Simulation summary

According to DFT (r2SCAN), trigonal zinc monosulfide [P3m1] (-1.2% equibiaxial strain in (0001)) has a strain perpendicular to the (0001) plane of 0.734 %. According to DFT (r2SCAN), antiperovskite lithium oxide chloride (+2.25% equibiaxial strain in (111), other strain components zero) has a calculated band gap of 5.3 eV. At the rev-vdW-DF2 level, trigonal ReTaS2Se2 [P3m1] shows a ΔHf of -0.6 eV atom⁻¹. At the DFT (LDA) level, monoclinic AlBAs2 [C2/m] shows a DOS within ~0.2 eV of EF of 0.256 states/eV per atom.